First-principles data

Compound & System & Theory & Remark & Minimum Ru-Ir distance from the solute [Å] & Atoms-in-molecules (AIM) charge of the Ru solute atom [e] & Atomic magnetic moment of the Ru solute, Hirshfeld partitioning [μ_B] & Voronoi polyhedral volume of the Ru solute atom [Å³] \\
\hline
Ru at the Ir(111)/β-Si$_3$N$_4$(0001) coincidence interface & preferred site, area per solute 1.60 nm², surface cell ratio 25:3, relative rotation 30°, residual Si$_3$N$_4$ strain 3.2% / 3.2% & DFT-r2SCAN & an idealized interface, with no sites tried inside the Si3N4 & 2.64 & 0.42 & 0.00 & 13.9 \\
Ru at the coincidence interface of Ir(111) with two sheets of graphene & most stable site, one solute atom per 0.83 nm², matched at 13:16 surface cells, rotated by 13.9°, graphene strained by -0.5% and -0.5% & r²SCAN+rVV10 & an idealized interface, with no sites tried inside the graphene & 2.65 & 0.44 & 0.00 & 13.7 \\